Task: estimate the PBEsol result for H at the Σ = 19 (331)[1-10] symmetric tilt boundary in face-centered cubic Cu (GB solute coverage = 0.9 atoms nm⁻²) (remark: the same calculation in r2SCAN missed its lab check).
Answer: E_seg at the most stable site (reference: most stable site in bulk Cu, negative = bound) -0.23 eV